ScGaN2 (space group C2, No. 5) was studied in GGA-PBE, where its mean interatomic distance between gallium and its 6 nearest neighbouring atoms equals 2.186 Å.
Y2Ga2AlN5 (space group Cm) was studied in GGA-PBEsol, where its mean interatomic distance between gallium and its 6 nearest neighbouring atoms equals 2.273 Å.